Within SevenNet-0+D3(BJ) (machine-learned potential), LiLu₂NbO₆ in No. 146 is found to have an average volume per atom of 12.5 Å^3/atom.